Within harmonic transition-state theory on optB88-vdW//rev-vdW-DF2, the reaction Me-amd* + HI* → HMe-amd* + I* on Rh(111) (HMe-amd: N,N'-dimethylacetamidine, Me-amd: N,N'-dimethylacetamidinate) (remark: the same calculation in rev-vdW-DF2 missed its lab check on barriers) is found to have a log10 of the forward rate coefficient in s⁻¹ per surface site at 200 °C, for unit coverages of the reactants of 9.5, a log10 of the forward rate coefficient in s⁻¹ per surface site at 300 °C, for unit coverages of the reactants of 9.9, a log10 of the forward rate coefficient in s⁻¹ per surface site at 400 °C, for unit coverages of the reactants of 10.1 and a base-10 logarithm of the per-site reverse rate constant in s⁻¹ at 300 °C and unit coverages of -2.3.
Within harmonic transition-state theory on RPBE//rev-vdW-DF2, the dissociation of adsorbed SiO into adsorbed O and Si on the Si-terminated PtSi(011) surface (lattice parameters b < a < c) is found to have a log10(k_1/s⁻¹), forward step, T = 200 °C of 2.5, a log10(k_1/s⁻¹), forward step, T = 300 °C of 4.4, a log10(k_1/s⁻¹), forward step, T = 400 °C of 5.7 and a log10 of the probability of reaction per surface impingement from the gas at 300 °C of 0.0.
SiF₂I* dissociation to SiF₂* + I* on the CoSi(100) surface exposing both Co and Si was studied in harmonic transition-state theory on r2SCAN+rVV10//rev-vdW-DF2 (remark: the same calculation in rev-vdW-DF2 missed its lab check on barriers; the slab's lower magnetic state isn't used), where its log10(k_1/s⁻¹), forward step, T = 200 °C equals 10.6, its log10(k_1/s⁻¹), forward step, T = 300 °C equals 11.0, its log10(k_1/s⁻¹), forward step, T = 400 °C equals 11.3 and its base-10 logarithm of the per-site reverse rate constant in s⁻¹ at 300 °C and unit coverages equals 11.7.
Within harmonic transition-state theory on RPBE//rev-vdW-DF2, *MoO₂Cl₂ → *MoOCl₂ + *O on Mo(110) predosed with zinc to 14.3 atoms nm⁻² (1.12 nm² cell) (remark: may be too fast, as any rise to the separated fragments isn't counted) is found to have a log10(k_1/s⁻¹), forward step, T = 200 °C of -2.9, a log10(k_1/s⁻¹), forward step, T = 300 °C of -0.2, a log10(k_1/s⁻¹), forward step, T = 400 °C of 1.7 and a log10 of the probability of reaction per surface impingement from the gas at 300 °C of -17.9.
Within harmonic transition-state theory on r2SCAN+rVV10//rev-vdW-DF2, AlI₂(a) → AlI(a) + I(a) on the Al-terminated (110) face of Al₃Ti (remark: the same calculation in rev-vdW-DF2 missed its lab check on barriers) is found to have a log10(k_1/s⁻¹), forward step, T = 200 °C of 9.6, a log10(k_1/s⁻¹), forward step, T = 300 °C of 10.1, a log10(k_1/s⁻¹), forward step, T = 400 °C of 10.5 and a base-10 logarithm of the per-site reverse rate constant in s⁻¹ at 300 °C and unit coverages of 12.5.
Within harmonic transition-state theory on RPBE//rev-vdW-DF2, the reaction Ru(dmpd)* + O* → Ru(CH3C(CH)CHC(CH2)CH3)* + OH* on Ru(10-15) (dmpd: 2,4-dimethylpentadienyl) is found to have a log10 of the forward rate coefficient in s⁻¹ per surface site at 200 °C, for unit coverages of the reactants of -6.0, a log10 of the forward rate coefficient in s⁻¹ per surface site at 300 °C, for unit coverages of the reactants of -2.7, a log10 of the forward rate coefficient in s⁻¹ per surface site at 400 °C, for unit coverages of the reactants of -0.3 and a base-10 logarithm of the per-site reverse rate constant in s⁻¹ at 300 °C and unit coverages of -3.4.
the elementary step SiH₃SiH₂SiH₂* + * → SiH₂SiH₂* + SiH₃* on Si-terminated NbSi₂(101̄2) was studied in harmonic transition-state theory on r2SCAN+rVV10//rev-vdW-DF2 (remark: the same calculation in rev-vdW-DF2 missed its lab check on barriers), where its log10(k_1/s⁻¹), forward step, T = 200 °C equals 10.1, its log10(k_1/s⁻¹), forward step, T = 300 °C equals 10.6 and its log10(k_1/s⁻¹), forward step, T = 400 °C equals 10.9.
Within harmonic transition-state theory on optB88-vdW//rev-vdW-DF2, the reaction Al(CH3CH(CH2)CH3)* + H* → Al* + CH3CH(CH3)CH3* on Al-terminated γ-TiAl(110) (remark: the same calculation in rev-vdW-DF2 missed its lab check on barriers) is found to have a log10 of the forward rate coefficient in s⁻¹ per surface site at 200 °C, for unit coverages of the reactants of -10.6, a log10 of the forward rate coefficient in s⁻¹ per surface site at 300 °C, for unit coverages of the reactants of -6.4, a log10 of the forward rate coefficient in s⁻¹ per surface site at 400 °C, for unit coverages of the reactants of -3.5 and a base-10 logarithm of the per-site reverse rate constant in s⁻¹ at 300 °C and unit coverages of 0.4.
CNH* → CN* + H* on the Si-terminated tetragonal WSi₂(112) surface was studied in harmonic transition-state theory on RPBE//rev-vdW-DF2 (remark: the surface itself rearranges), where its log10(k_1/s⁻¹), forward step, T = 200 °C equals 7.5, its log10(k_1/s⁻¹), forward step, T = 300 °C equals 8.7 and its log10(k_1/s⁻¹), forward step, T = 400 °C equals 9.6.
Within harmonic transition-state theory on rev-vdW-DF2, the elementary step CHCHCO* + * → CCHCO* + H* on Co(0001) (remark: this method missed its lab check on barriers) is found to have a log10(k_1/s⁻¹), forward step, T = 200 °C of 8.6, a log10(k_1/s⁻¹), forward step, T = 300 °C of 9.4, a log10(k_1/s⁻¹), forward step, T = 400 °C of 10.0 and a base-10 logarithm of the per-site reverse rate constant in s⁻¹ at 300 °C and unit coverages of 9.0.
the formation of MoNF* and F* from MoNF₂* on the Mo/N-terminated β-Mo₂N(001) slab was studied in harmonic transition-state theory on optB88-vdW//rev-vdW-DF2 (remark: the same calculation in rev-vdW-DF2 missed its lab check on barriers), where its log10(k_1/s⁻¹), forward step, T = 200 °C equals 7.0, its log10(k_1/s⁻¹), forward step, T = 300 °C equals 8.2, its log10(k_1/s⁻¹), forward step, T = 400 °C equals 9.0 and its base-10 logarithm of the per-site reverse rate constant in s⁻¹ at 300 °C and unit coverages equals 7.3.
Within harmonic transition-state theory on r2SCAN+rVV10//rev-vdW-DF2, the reaction Ir(CH₃C(O)CHC(CH₂)O)* → Ir* + CH₃C(O)CHC(CH₂)O* on Al/Ir-terminated IrAl(110) (remark: the same calculation in rev-vdW-DF2 missed its lab check on barriers; an earlier saddle may be higher; the saddle is mainly another motion than the bond's breaking) is found to have a log10(k_1/s⁻¹), forward step, T = 200 °C of -0.8, a log10(k_1/s⁻¹), forward step, T = 300 °C of 1.8, a log10(k_1/s⁻¹), forward step, T = 400 °C of 3.6 and a base-10 logarithm of the per-site reverse rate constant in s⁻¹ at 300 °C and unit coverages of 2.6.
Within harmonic transition-state theory on RPBE//rev-vdW-DF2, the reaction Mo((CH3)3CN)2(N(CH3)2)2* → Mo((CH3)3CN)2(CH3NCH2)(N(CH3)2)* + H* on Si-terminated tetragonal MoSi2(112) (remark: the surface itself rearranges; the barrier may be far too high, as the path may not begin at the reactant's lowest pose) is found to have a log10(k_1/s⁻¹), forward step, T = 200 °C of -10.1, a log10(k_1/s⁻¹), forward step, T = 300 °C of -6.4, a log10(k_1/s⁻¹), forward step, T = 400 °C of -3.7, a base-10 logarithm of the per-site reverse rate constant in s⁻¹ at 300 °C and unit coverages of -8.7 and a log10 of the probability of reaction per surface impingement from the gas at 300 °C of -29.9.
the reaction Ir(acac)(CO)2* → Ir(acac)(CO)* + CO* on Ir(111) precovered with 5.0 O per nm² (1.61 nm² cell, acac: acetylacetonate) was studied in harmonic transition-state theory on optB88-vdW//rev-vdW-DF2 (remark: the same calculation in rev-vdW-DF2 missed its lab check on clean surfaces' barriers; may be too fast, as any rise to the separated fragments isn't counted), where its log10(k_1/s⁻¹), forward step, T = 200 °C equals 7.5, its log10(k_1/s⁻¹), forward step, T = 300 °C equals 8.5, its log10(k_1/s⁻¹), forward step, T = 400 °C equals 9.2 and its base-10 logarithm of the reaction probability per incident gas molecule at 300 °C, if not blocked by the layer equals 0.0.
MoOI(a) → MoO(a) + I(a) on the Si-terminated (110) face of Mo₃Si was studied in harmonic transition-state theory on RPBE//rev-vdW-DF2, where its log10(k_1/s⁻¹), forward step, T = 200 °C equals 7.5, its log10(k_1/s⁻¹), forward step, T = 300 °C equals 8.4, its log10(k_1/s⁻¹), forward step, T = 400 °C equals 9.0 and its base-10 logarithm of the per-site reverse rate constant in s⁻¹ at 300 °C and unit coverages equals 11.9.
Within harmonic transition-state theory on rev-vdW-DF2, the reaction Al(acac)Cl* → Al(acac)* + Cl* on Al-terminated RuAl(100) (acac: acetylacetonate) (remark: this method missed its lab check on barriers; the saddle has no imaginary mode on a rigid slab) is found to have a log10(k_1/s⁻¹), forward step, T = 200 °C of 5.2, a log10(k_1/s⁻¹), forward step, T = 300 °C of 6.5, a log10(k_1/s⁻¹), forward step, T = 400 °C of 7.5 and a base-10 logarithm of the per-site reverse rate constant in s⁻¹ at 300 °C and unit coverages of 10.3.
Al(CH₃)Cl₂* dissociation to Al(CH₃)Cl* + Cl* on the Al₃Sc(111) surface exposing both Al and Sc was studied in harmonic transition-state theory on optB88-vdW//rev-vdW-DF2 (remark: the same calculation in rev-vdW-DF2 missed its lab check on barriers), where its log10(k_1/s⁻¹), forward step, T = 200 °C equals 11.8, its log10(k_1/s⁻¹), forward step, T = 300 °C equals 11.9, its log10(k_1/s⁻¹), forward step, T = 400 °C equals 11.9, its base-10 logarithm of the per-site reverse rate constant in s⁻¹ at 300 °C and unit coverages equals 10.0 and its log10 of the probability of reaction per surface impingement from the gas at 300 °C equals 0.0.
the elementary step CH₃C(CH₂)N* + O* → CH₃C(CH)N* + OH* on W(110) was studied in harmonic transition-state theory on RPBE//rev-vdW-DF2, where its log10 of the forward rate coefficient in s⁻¹ per surface site at 200 °C, for unit coverages of the reactants equals 0.0, its log10 of the forward rate coefficient in s⁻¹ per surface site at 300 °C, for unit coverages of the reactants equals 2.3, its log10 of the forward rate coefficient in s⁻¹ per surface site at 400 °C, for unit coverages of the reactants equals 3.9 and its base-10 logarithm of the per-site reverse rate constant in s⁻¹ at 300 °C and unit coverages equals 8.6.
Within harmonic transition-state theory on optB88-vdW//rev-vdW-DF2, dissociation of adsorbed BHOC(CH₃)(CHC(CH₃)(O)) into adsorbed BOC(CH₃)(CHC(CH₃)(O)) and an adsorbed H atom on the (111) surface of Cu (remark: the same calculation in rev-vdW-DF2 missed its lab check on barriers) is found to have a log10(k_1/s⁻¹), forward step, T = 200 °C of 9.6, a log10(k_1/s⁻¹), forward step, T = 300 °C of 10.2, a log10(k_1/s⁻¹), forward step, T = 400 °C of 10.7 and a base-10 logarithm of the per-site reverse rate constant in s⁻¹ at 300 °C and unit coverages of 10.1.
PH₃* dissociation to PH₂* + H* on the NiAl(110) surface exposing both Al and Ni was studied in harmonic transition-state theory on RPBE//rev-vdW-DF2, where its log10(k_1/s⁻¹), forward step, T = 200 °C equals 8.8, its log10(k_1/s⁻¹), forward step, T = 300 °C equals 9.4, its log10(k_1/s⁻¹), forward step, T = 400 °C equals 9.9, its base-10 logarithm of the per-site reverse rate constant in s⁻¹ at 300 °C and unit coverages equals 8.0 and its log10 of the probability of reaction per surface impingement from the gas at 300 °C equals -2.8.
NO* dissociation to N* and O* on the Ni(111) surface was studied in harmonic transition-state theory on optB88-vdW//rev-vdW-DF2 (remark: the same calculation in rev-vdW-DF2 missed its lab check on barriers), where its log10(k_1/s⁻¹), forward step, T = 200 °C equals -0.6, its log10(k_1/s⁻¹), forward step, T = 300 °C equals 1.7, its log10(k_1/s⁻¹), forward step, T = 400 °C equals 3.4 and its base-10 logarithm of the per-site reverse rate constant in s⁻¹ at 300 °C and unit coverages equals -7.0.
the reaction C2H4* → 2 CH2* on Si-terminated ZrSi2(021) (axes c < a < b) was studied in harmonic transition-state theory on r2SCAN+rVV10//rev-vdW-DF2 (remark: the same calculation in rev-vdW-DF2 missed its lab check on barriers), where its log10(k_1/s⁻¹), forward step, T = 200 °C equals 5.3, its log10(k_1/s⁻¹), forward step, T = 300 °C equals 6.7, its log10(k_1/s⁻¹), forward step, T = 400 °C equals 7.6, its base-10 logarithm of the per-site reverse rate constant in s⁻¹ at 300 °C and unit coverages equals 4.1 and its log10 of the probability of reaction per surface impingement from the gas at 300 °C equals 0.0.
the reaction Ta(N(CH3)2)3N* → Ta(N(CH3)2)3* + N* on N-terminated ε-TaN(10-11) was studied in harmonic transition-state theory on r2SCAN+rVV10//rev-vdW-DF2 (remark: the same calculation in rev-vdW-DF2 missed its lab check on barriers; a lower path, on which other bonds change too, may exist), where its log10(k_1/s⁻¹), forward step, T = 200 °C equals -12.2, its log10(k_1/s⁻¹), forward step, T = 300 °C equals -7.9, its log10(k_1/s⁻¹), forward step, T = 400 °C equals -4.8 and its base-10 logarithm of the per-site reverse rate constant in s⁻¹ at 300 °C and unit coverages equals 0.2.
Within harmonic transition-state theory on optB88-vdW//rev-vdW-DF2, SiHI(a) → SiH(a) + I(a) on the Si-terminated (111) face of CoSi₂ (remark: the same calculation in rev-vdW-DF2 missed its lab check on barriers) is found to have a log10(k_1/s⁻¹), forward step, T = 200 °C of 8.5, a log10(k_1/s⁻¹), forward step, T = 300 °C of 9.3, a log10(k_1/s⁻¹), forward step, T = 400 °C of 9.8 and a base-10 logarithm of the per-site reverse rate constant in s⁻¹ at 300 °C and unit coverages of 7.9.